formula & system & theory & remark & result \\
\hline
wurtzite aluminium nitride & H-Ti pair (H_i–Ti_Al), charge +1, spin 1/2, about Cs symmetry, nucleus: Al with 4 N at 1.88 to 1.90 Å, 3.21 Å from the atom with the most spin & DFT-HSE06 & this charge is never the stable one & quadrupole coupling eQVzz/h of ²⁷Al -1.64 MHz; field-gradient asymmetry η 0.14; net spin on the atom (in its Voronoi cell) 0.008 electrons; net s spin on the atom (in its PAW sphere) 0.002 electrons; net p spin on the atom (in its PAW sphere) 0.003 electrons; net d spin on the atom (in its PAW sphere) 0.001 electrons \\
theta-aluminium oxide & H-Mg pair (H_i–Mg_Al), charge +1, spin 1/2, on the Al site with 6 O at a mean 1.93 Å, about C1 symmetry, nucleus: Al with 4 O at 1.73 to 1.83 Å, 1.83 Å from the atom with the most spin & PBEsol on HSE06 geometries & HSE06, which gave the structure, may spread the hole too far & quadrupole coupling eQVzz/h of ²⁷Al 7.83 MHz; net spin on the atom (in its Voronoi cell) -0.002 electrons \\